According to r²SCAN, TiPb₄O₁₀ (P1̄) has a theoretical density of 8.66 g cm⁻³, an E_hull (compound itself excluded from the hull) of 32 meV atom⁻¹ and a cohesive energy E_c of 4.36 eV atom⁻¹. According to r²SCAN, Au₂Zr (I4/mmm) has a theoretical density of 14.32 g cm⁻³, an E_hull (compound itself excluded from the hull) of -36 meV atom⁻¹, a cohesive energy E_c of 4.82 eV atom⁻¹ and a Fermi-level density of states of 0.34 per eV per atom. According to r²SCAN, ordered V₃Sn₀.₇₅Si₀.₂₅ (Pmmm) has a theoretical density of 7.04 g cm⁻³, an E_hull (compound itself excluded from the hull) of 34 meV atom⁻¹, a cohesive energy E_c of 4.61 eV atom⁻¹ and a Fermi-level density of states of 0.87 per eV per atom. According to r²SCAN, Rh₂AgS₄ (Fd3̄m) has a theoretical density of 5.72 g cm⁻³, an E_hull (compound itself excluded from the hull) of 17 meV atom⁻¹, a cohesive energy E_c of 4.15 eV atom⁻¹ and a Fermi-level density of states of 0.87 per eV per atom. At the r²SCAN level, ordered W₀.₅Mo₀.₅O₃ (Amm2) shows a theoretical density of 5.52 g cm⁻³ and an E_hull (compound itself excluded from the hull) of 7 meV atom⁻¹. At the r²SCAN+rVV10 level, LiVP2Se6 (C2) shows a theoretical density of 4.33 g cm⁻³, an E_hull (compound itself excluded from the hull) of -22 meV atom⁻¹ and a cohesive energy E_c of 3.58 eV atom⁻¹. At the r²SCAN level, Ru₁₆MnBa₇O₄₈ (P31m) shows a theoretical density of 5.29 g cm⁻³, an E_hull (compound itself excluded from the hull) of 45 meV atom⁻¹ and a cohesive energy E_c of 5.13 eV atom⁻¹. According to r²SCAN+rVV10, SbAs₃Te₆ (Cm) has a theoretical density of 6.07 g cm⁻³, an E_hull (compound itself excluded from the hull) of 12 meV atom⁻¹ and a cohesive energy E_c of 2.73 eV atom⁻¹.